Relaxed structures from a DFT study of the aqueous equilibrium [CeF4(H2O)3]⁻ ⇌ [CeF4(OH)(H2O)]²⁻ + H2O + H⁺

They can include metastable forms and fragments. Learned potentials proposed many of the starting structures.

A dissolved species with 12 outer waters (1 Ce, 4 F, 30 H and 15 O atoms, charge -1, doublet), relaxed in B3LYP-D4 in a continuum of water:
50
pbc="F F F"
Ce -0.639 -1.295 0.456
F -1.412 -2.922 -0.974
F 1.279 -1.466 -0.877
F -1.645 -2.486 2.149
F -0.251 0.761 1.561
O -1.147 0.336 -1.609
O 1.335 -1.988 1.998
O -3.148 -0.343 0.711
H -3.524 -0.363 1.604
H 1.145 -1.787 2.947
H -1.932 0.886 -1.4
H -0.413 0.997 -1.693
H -3.239 0.586 0.389
H 2.136 -1.446 1.799
O -0.72 3.105 0.444
H -0.149 2.995 -0.346
H -0.553 2.267 0.942
O 3.477 -0.207 1.675
H 3.412 0.149 0.763
H 2.968 0.424 2.232
O -1.906 -1.129 4.357
H -1.869 -1.64 3.503
H -2.229 -0.25 4.11
O 1.672 1.213 3.252
H 0.914 1.122 2.613
H 1.681 2.14 3.532
O 0.862 -1.112 4.594
H 1.16 -0.221 4.308
H -0.123 -1.059 4.591
O 2.876 0.595 -0.968
H 2.274 -0.194 -0.919
H 3.353 0.459 -1.819
O 3.75 -0.053 -3.546
H 2.933 -0.607 -3.647
H 3.641 0.676 -4.175
O 1.547 -1.684 -3.512
H 0.681 -1.358 -3.847
H 1.436 -1.666 -2.531
O -1.041 -0.798 -4.113
H -1.13 -0.08 -4.757
H -1.166 -0.368 -3.232
O 0.844 2.223 -1.712
H 1.047 2.617 -2.573
H 1.653 1.71 -1.446
O -3.933 -2.126 -1.373
H -3.027 -2.516 -1.334
H -3.89 -1.467 -0.653
O -3.029 2.071 -0.499
H -2.263 2.605 -0.156
H -3.697 2.695 -0.819

A dissolved species with 12 outer waters (1 Ce, 4 F, 30 H and 15 O atoms, charge -1, doublet), relaxed in B3LYP-D4 in a continuum of water:
50
pbc="F F F"
Ce 0.77 -0.627 0.365
F 0.216 -2.566 -0.826
F 2.927 0.135 -0.069
F 0.045 -1.433 2.424
F 0.542 1.519 1.295
O 0.62 0.272 -2.137
O 2.732 -2.276 1.103
O -1.899 -0.267 0.193
H -2.264 -1.018 0.723
H 2.921 -2.495 2.051
H 0.713 -0.491 -2.759
H 1.367 0.9 -2.288
H -2.096 0.549 0.714
H 3.419 -1.64 0.837
O -2.03 0.787 -2.342
H -2.223 0.361 -1.477
H -1.044 0.709 -2.376
O -1.699 3.482 -1.77
H -2.429 3.825 -1.232
H -1.935 2.541 -1.96
O 0.746 3.498 -0.476
H 0.679 2.786 0.205
H -0.127 3.489 -0.938
O 0.369 -2.117 -3.456
H 0.291 -2.417 -2.52
H -0.557 -1.932 -3.733
O 0.986 5.92 0.8
H 0.882 5.043 0.354
H 0.23 5.979 1.403
O 2.685 2.055 -1.891
H 2.907 1.401 -1.183
H 2.057 2.673 -1.451
O -2.282 -1.397 -4.047
H -2.289 -0.579 -3.494
H -2.425 -1.088 -4.954
O -2.417 -2.395 1.862
H -1.531 -2.134 2.2
H -2.227 -3.124 1.225
O 3.211 -2.923 3.716
H 4.036 -2.533 4.043
H 2.489 -2.457 4.21
O -1.712 -4.205 -0.12
H -1.313 -5.033 0.184
H -0.951 -3.64 -0.413
O -2.016 2.107 1.581
H -2.212 2.805 0.936
H -1.034 2 1.545
O 1.038 -1.696 4.823
H 1.211 -0.814 5.184
H 0.621 -1.538 3.935
